Crystal; Space group; Case; Functional; Remark; Result
a-SiO2 (4.1 OH/nm²); -; "trimethylaluminium adsorbed on a full inhibitor layer of (dimethylamino)trimethylsilane (bound by SiMe3(NMe2) + H* → SiC3H9* + C2H7N; 2.8 per nm²), less one molecule per cell,, A = 1.45 nm², P = 10 Pa"; transition-state theory on rev-vdW-DF2//r2SCAN+rVV10; "not checked against measurements; one patch of a glass that a learned potential made; the slab has a lower form; with estimated vibrations"; log₁₀ of the equilibrium fractional surface coverage of the undissociated molecule at 250 °C, reactions excluded -7.7
hydroxylated MgO(111), with 13.1 bridging OH per nm²; -; band of the bend of OH bonded to three Mg (6 modes per cell) at the reacting site after the step O-H* + MoO2Cl2 → O-MoO2Cl* + HCl, computational cell 0.9 nm² in area; r2SCAN+rVV10; "not checked against measurements; the product may have lower forms; less sure, as it couples to atoms that were held"; IR band intensity per simulation cell (electric field along the surface normal) 4.1 km/mol
clean Si(100)-p(2×2) surface with asymmetric dimers; -; "surface Si atom (bonded to 3 Si, and to C of the adsorbate; 0.5 Å below the adsorbate-free surface's top heavy atom) beside intact adsorbed W(CO)6, areal coverage of 0.85 per square nanometer"; r2SCAN+rVV10; at best metastable, as a reacted form is lower; "shortest Si–Si bond length 2.33 angstrom; max. Si-Si bond distance 2.34 angstrom; distance from surface Si to the bonded C atom of the adsorbate 1.96 angstrom"
platinum; Fm-3m; unsupported nanowire of diameter 0.93 nm with its axis along [111], made, resolved by projection on spheres around the atoms, axial current, 300 K, 31 atoms in the 1D unit cell; PBEsol; very sensitive to the Fermi level; fraction of the ballistic conductance carried by undercoordinated atoms 81.0 %
Σ5 (310)[001] symmetric tilt coincidence-site-lattice boundary in CsCl-type RuAl with Cl occupying the Ru site; -; one Ru atom replaced by solute per 0.84 nm² of GB, 0.4 Å from the boundary plane; r2SCAN; not checked against measurements; segregation energy relative to a substitutional site in bulk RuAl (negative = favorable segregation) -0.65 eV
clean Si0.5Ge0.5(001)-2×1; -; band of the Si-H stretch of SiH bonded to two Ge and Si (one mode per cell) at the reacting site after the step SiH2Cl2(g) → SiHCl2* + H* (at the two atoms of one dimer (bare Si and bare Si)), computational cell 2.5 nm² in area; r2SCAN+rVV10; "not checked against measurements; this method's intensities are noisy on Si and Ge, and weak ones by twofold or more; the product may have lower forms"; IR band intensity per simulation cell (electric field along the surface normal) 9.1 km/mol
gas-phase reaction GeCl4 + CH3OH → GeCl3OCH3 + HCl; -; -; r2SCAN-D4//ωB97X-D3(BJ); the same calculation in ωB97M-V missed its lab check on activation energies; enthalpy of activation at 298 K (singlet pathway, from separated reactants) 54.3 kJ/mol
CH4/anatase-TiO2(101), clean surface; -; non-dissociative adsorption, θ = 0.86 nm⁻²; r2SCAN+rVV10; -; "deformation energy of the surface 0.01 eV; deformation energy of the adsorbate 0.01 eV; interaction energy of the strained adsorbate and surface in the distortion/interaction analysis -0.27 eV; nonlocal dispersion contribution to the adsorption energy -0.12 eV; ZPE change on adsorption 0.04 eV; highest harmonic vibrational frequency of the adsorbate 3156 cm^-1"
CO adsorbed on amorphous Si3N4 with 4.3 NH2 and 4.3 NH per nm²; -; coverage 0.86 per nm², reacted: its C on 1 N and 1 Si, inserted into a surface bond, and in the surface 1 Si-N bond opened; HSE06-D3//r2SCAN+rVV10; "not checked against measurements; one small patch, and a learned potential made the glass; the surface is metastable, as it has a lower form; other products may be lower"; E_ads for reactive adsorption from the gas phase (negative if exothermic) -0.99 eV
gas-phase reaction MoCl4 + N2H4 → Mo(NH2NH)Cl3 + HCl; -; -; r2SCAN-D4//ωB97X-D3(BJ); "the same calculation in ωB97M-V missed its lab check on activation energies; the saddle lies below the separated products"; H(TS) − H(separated reactants) at 298 K on the triplet (S = 1) surface -27.4 kJ/mol
tetragonal germania; -; W-for-Ge substitution, most favourable atomic arrangement for each defect charge; HSE06; not checked against measurements; "E_f(strained) − E_f(unstrained) for q = +2 at E_F = E_VBM, hydrostatic ΔV/V_0 = -1.5% 165 meV; E_f(strained) − E_f(unstrained) for q = +2 at E_F = E_VBM, hydrostatic ΔV/V_0 = +1.5% -160 meV; change in defect formation energy at -2% biaxial strain in the (001) plane for charge state +2, with the Fermi level at the VBM 259 meV; change in defect formation energy at +2% biaxial strain in the (001) plane for charge state +2, with the Fermi level at the VBM -281 meV; formation energy relative to the unstrained crystal at -1% strain under [100] uniaxial stress, charge +2, Fermi energy at the valence band edge 22 meV; formation energy relative to the unstrained crystal at +1% strain under [100] uniaxial stress, charge +2, Fermi energy at the valence band edge -51 meV"
IGZO; P2/m; Zn-Zn pair (Zn_Ga–Zn_Ga), Ga and Zn ordered in rows, charge 0, spin 1, about C2h symmetry, nucleus: Zn with 4 O at 1.93 to 2.01 Å, part of the defect, 2.01 Å from the atom with the most spin, mean of 2 alike; PBEsol on HSE06 geometries; "a mean over unlike nuclei or directions; not a gapped ground state in this method; the isotropic part lacks core polarization"; "isotropic part of the zinc-67 hyperfine coupling -12.7 MHz; ⁶⁷Zn anisotropic hyperfine constant b (A∥ = a + 2b) 3.39 MHz"